Simulation summary

BaSm2PdO5 [P4/mbm]
functional: DFT-r2SCAN
nearest neighbours (Pd–O): 2.00 Å
nearest neighbours (Sm–O): 2.28 Å
nearest neighbours (Ba–O): 2.95 Å

AgInGa4Te8 [C2]
functional: HSE06 + spin-orbit coupling
undoped conductivity over relaxation time (best conducting, 600 K): 0.0022 ×10¹⁸ per Ω m s
undoped conductivity over relaxation time (best conducting, 900 K): 0.053 ×10¹⁸ per Ω m s
undoped conductivity over relaxation time (second, 600 K): 0.0020 ×10¹⁸ per Ω m s
undoped conductivity over relaxation time (second, 900 K): 0.049 ×10¹⁸ per Ω m s
undoped conductivity over relaxation time (third, 600 K): 0.0017 ×10¹⁸ per Ω m s
undoped conductivity over relaxation time (third, 900 K): 0.041 ×10¹⁸ per Ω m s

KBrF4 [I4/mcm]
functional: DFT-r2SCAN
vibrational free energy (50 K): 40 meV/atom
vibrational free energy (100 K): 36 meV/atom
vibrational free energy (200 K): 17 meV/atom
vibrational free energy (298 K): -11 meV/atom
vibrational free energy (600 K): -139 meV/atom
vibrational free energy (1000 K): -366 meV/atom

Mn2GeS4 [Pnma]
functional: r2SCAN and HSE06
strongest infrared line: 263 cm-1
strongest infrared line's intensity: 375 km/mol
total infrared intensity: 2571 km/mol
highest polar longitudinal frequency: 438 cm-1

Cs4BiSbCl12 [I41/amd]
functional: r2SCAN+rVV10
rms displacement at 298 K (Cs, c): 0.168 Å
rms displacement at 298 K (Cs, perpendicular to c): 0.168 Å
rms displacement at 298 K (Bi, c): 0.131 Å
rms displacement at 298 K (Bi, perpendicular to c): 0.147 Å
rms displacement at 298 K (Sb, c): 0.140 Å
rms displacement at 298 K (Sb, perpendicular to c): 0.141 Å

MoP [P-6m2]
functional: DFT-r2SCAN
strongest Raman line: 410 cm-1

Mg3MoO6 [R3]
functional: DFT-r2SCAN
energy above hull: 44 meV/atom
cohesive energy: 5.42 eV/atom
density: 4.20 g/cm³

K2PdF6 [P-3m1], CB electrons
functional: HSE06 + spin-orbit coupling
Seebeck coefficient at 300 K (doping 1e+18 per cm³): -786 μV/K
Seebeck coefficient at 300 K (doping 1e+19 per cm³): -588 μV/K
Seebeck coefficient at 300 K (doping 1e+20 per cm³): -390 μV/K
Seebeck coefficient at 300 K (doping 1e+21 per cm³): -192 μV/K